Simulation summary

Na2S3Sc2Te in C2, No. 5 by Hartree-Fock+SOC → computed smallest valence-to-conduction band gap at the same k-point 9.637 eV
NaPtAgGe2 in I-4m2 by PBEsol → density of states N(E) averaged over approximately EF ± 0.2 eV 0.395 states/eV per atom, G_Hill 15.82 GPa, E_Hill 44.36 GPa, C11 111.0 GPa, C12 34.67 GPa, C13 73.09 GPa
TaVRu2 intermetallic in P4/mmm, No. 123 by HSE12s (remark: without LO-TO splitting) → ω_max(Γ) 270 1/cm
Sc4AuCu3 intermetallic in P4/mmm, No. 123 by HSE06 → cell volume per atom 18.0 A^3/atom
Mg2Zn3Al intermetallic in R-3m, No. 166, -1.6% equibiaxial strain in (0001) by PBEsol → density of states N(E) averaged over approximately EF ± 0.2 eV 0.330 states/eV per atom, mean in-plane stress σ∥ (positive = tensile) -1.557 GPa
AsBaCa2P in P4mm, No. 99, in the unit cell of BaCa2PSb by PET-MAD-S 1.6 (machine-learned potential) (remark: without LO-TO splitting) → ω_max(Γ) 303 1/cm
strontium lead selenide SrPb5Se6 in C2/m, No. 12 by r2SCAN → lowest zone-center optical phonon frequency (negative if imaginary) 37.77 1/cm
V2Cu3 intermetallic in I4/mmm, No. 139 by MACE-MPA-0 (machine-learned potential) → lowest zone-center optical phonon frequency (negative if imaginary) 98.17 1/cm